Computed values

Formula	Symmetry	System	Theory	Remark	Result
cubic boron phosphide	F$\bar{4}$3m	Ge_P substitutional defect at a 30° Shockley partial with B core, Burgers vector 1/6⟨112⟩, line along ⟨110⟩, glide plane (111), core structure: glide set, with its core atoms paired along the line, one defect per 12.8 Å of line	dielectric-dependent r²SCAN hybrid on r²SCAN geometries	the same calculation in r2SCAN missed its lab check in Si; includes the potential of a charged line, which depends on the cell	binding energy to the dislocation (positive if they attract, charge -1) 0.15 eV
hexagonal aluminum nitride	P6$_{3}$mc	tin on the aluminum sublattice at a threading edge dislocation with b = 1/3⟨11-20⟩, Burgers vector 1/3⟨11-20⟩, line along [0001], glide plane (1-100), core structure: 4 ring, one defect per 10.0 Å of line	DFT-r2SCAN	this method missed its lab check in Si; the clean core has a lower form, which was corrected for; the core shifts or is rebuilt, so it depends on the defects' spacing	binding energy to the dislocation (positive if they attract, Fermi level at mid-gap, charge -1 at the core and +1 in the bulk) 2.10 eV; binding energy to the dislocation (positive if they attract, charge +1) 1.61 eV; binding energy to the dislocation (positive if they attract, charge 0) 3.26 eV; binding energy to the dislocation (positive if they attract, charge -1) 5.03 eV
hexagonal gallium nitride	P6$_{3}$mc	interstitial O at the threading screw (c-type) dislocation, [0001] Burgers vector, [0001] line, energetically preferred core among those found, defect–defect distance along the line 10.4 Å	DFT-r2SCAN	this method missed its lab check in Si; the core shifts or is rebuilt, so it depends on the defects' spacing	binding energy to the dislocation (positive if they attract, Fermi level 1.02 eV above the valence band) 4.07 eV; binding energy to the dislocation (positive if they attract, Fermi level 2.25 eV above the valence band) 3.51 eV
Si	Fd-3m	interstitial Hf at the 30° Shockley partial, Burgers vector 1/6⟨112⟩, line along ⟨110⟩, glide plane (111), core structure: glide set, with its core atoms paired along the line, one defect per 15.4 Å of line	DFT-r2SCAN	this method missed its lab check	binding energy to the dislocation (positive if they attract, Fermi level 0.14 eV above the valence band) 0.61 eV; binding energy to the dislocation (positive if they attract, Fermi level 0.73 eV above the valence band) 0.80 eV
SiC	F-43m	In on Si's site at the C core of the 90° Shockley partial, Burgers vector 1/6⟨112⟩, line along ⟨110⟩, glide plane (111), core structure: glide set, with the double-period reconstruction, one defect per 12.3 Å of line	HSE06 on r²SCAN geometries	the same calculation in r2SCAN missed its lab check in Si	binding energy to the dislocation (positive if they attract, charge -1) 1.17 eV; binding energy to the dislocation (positive if they attract, charge 0) 1.45 eV
cubic germanium	Fd$\bar{3}$m	lead on the germanium site at the undissociated screw dislocation, Burgers vector 1/2⟨110⟩, line along ⟨110⟩, core structure: glide set, reconstructed with a double period, one defect per 16.1 Å of line	dielectric-dependent r²SCAN hybrid on r²SCAN geometries	the same calculation in r2SCAN missed its lab check in Si; the clean core has a lower form, which was corrected for; an electronic state is unsure	binding energy to the dislocation (positive if they attract, charge 0) 0.34 eV
cubic gallium arsenide	F$\bar{4}$3m	Ga-site Au in the core of the 90° Ga-core Shockley partial, Burgers vector 1/6⟨112⟩, line along ⟨110⟩, glide plane (111), core structure: glide set, with the double-period reconstruction, one defect per 16.0 Å of line	HSE06 on r²SCAN geometries	the same calculation in r2SCAN missed its lab check in Si	binding energy to the dislocation (positive if they attract, Fermi level 0.45 eV above the valence band) 1.82 eV; binding energy to the dislocation (positive if they attract, Fermi level 1.19 eV above the valence band) 0.42 eV
GaSb	F-43m	Be on Ga's site at the Sb core of the 90° Shockley partial, Burgers vector 1/6⟨112⟩, line along ⟨110⟩, glide plane (111), core structure: glide set, with the double-period reconstruction, one defect per 17.3 Å of line	HSE06 on r²SCAN geometries	the same calculation in r2SCAN missed its lab check in Si; includes the potential of a charged line, which depends on the cell; an electronic state is unsure	binding energy to the dislocation (positive if they attract, charge -1) 0.33 eV
cubic indium phosphide	F$\bar{4}$3m	interstitial Cu at the core of the 90° Shockley partial dislocation with P core atoms, Burgers vector 1/6⟨112⟩, line along ⟨110⟩, glide plane (111), core structure: glide set, with the double-period reconstruction, one defect per 16.7 Å of line	HSE06 on r²SCAN geometries	the same calculation in r2SCAN missed its lab check in Si; includes the potential of a charged line, which depends on the cell	binding energy to the dislocation (positive if they attract, Fermi level 0.55 eV above the valence band) 0.06 eV; binding energy to the dislocation (positive if they attract, Fermi level 1.35 eV above the valence band) 1.80 eV
cubic silver	Fm$\bar{3}$m	substitutional Ga on the Ag site at the 1/2⟨110⟩ edge dislocation, b = 1/2⟨110⟩, ξ ∥ ⟨112⟩, (111) glide plane, defect repeated periodically every 9.9 Å along the line	DFT-PBEsol	the same calculation in r2SCAN missed its lab check	binding energy to the dislocation (positive if they attract) 0.13 eV
GaP	F-43m	interstitial Li at the perfect screw dislocation, Burgers vector 1/2⟨110⟩, line along ⟨110⟩, core structure: glide set, reconstructed with a double period, one defect per 15.4 Å of line	DFT-r2SCAN	this method missed its lab check in Si	binding energy to the dislocation (positive if they attract, Fermi level 0.16 eV above the valence band) 0.53 eV; binding energy to the dislocation (positive if they attract, Fermi level 1.38 eV above the valence band) 1.76 eV
cubic carbon	Fd$\bar{3}$m	interstitial lithium atom at a 90° Shockley partial dislocation, Burgers vector 1/6⟨112⟩, line along ⟨110⟩, glide plane (111), core structure: glide set, with the double-period reconstruction, one defect per 10.1 Å of line	DFT-r2SCAN	this method missed its lab check in Si	binding energy to the dislocation (positive if they attract, charge +1) 2.44 eV
cubic tungsten	Im$\bar{3}$m	O interstitial at a ⟨100⟩ edge dislocation, Burgers vector b = ⟨100⟩, ξ = ⟨011⟩, glide on (011), linear defect density of 1 per 8.9 Å	RPBE on PBEsol geometries	the same calculation in r2SCAN missed its lab check	binding energy to the dislocation (positive if they attract) 3.96 eV